Computed values

Q: What does r2SCAN+rVV10 give for the etch step (*O)SiF3 + CH3F(g) → *OCH3 + SiF4(g) (CH3F breaking the last Si-O back bond; once the site has reacted with 2 HF) on amorphous SiO2 with a surface OH density of 4.1 nm⁻² (four-coordinate Si site, Si-F = 1.56/1.57/1.57 Å and Si-O = 1.60 Å in the initial state, 1.60 Å bond dissociates, 1.45 nm² periodic cell) (remark: one patch of a glass that a learned potential made; one site of one small amorphous model; the surface is metastable, as it has a lower form)?
A: The zero-point correction to the activation barrier (from the adsorbed state) is -0.05 eV, the zero-point correction to the transition-state energy (relative to the separated reactants) is -0.02 eV, the zero-point correction to the adsorption energy before reaction is 0.04 eV and the zero-point correction to the reaction energy (from the separated reactants to the separated products) is 0.02 eV.

Q: What does r2SCAN+rVV10 give for the reaction PH2* + H* → PH* + H2(g) (elimination from an adsorbed fragment; the group's H leaves with the other site's H, and its P atom bonds to that site) at neighbouring atoms of two dimers in one row (Si-PH2 and Si-H) on otherwise H-saturated Si(001)(2×1) (surface cell area 2.36 nm²)?
A: The zero-point correction to the activation barrier is -0.14 eV and the zero-point correction to the reaction energy (to the separated products) is -0.16 eV.

Q: What does r2SCAN+rVV10 give for the reaction SiH3* + H* → SiH2* + H2(g) (elimination from an adsorbed fragment; the group's H leaves with the other site's H) at two bonded surface atoms (Ge-SiH3 and Ge-H) on hydrogen-passivated silicon (110) surface outside the reaction site (surface cell area 1.25 nm²)?
A: The zero-point correction to the activation barrier is -0.08 eV.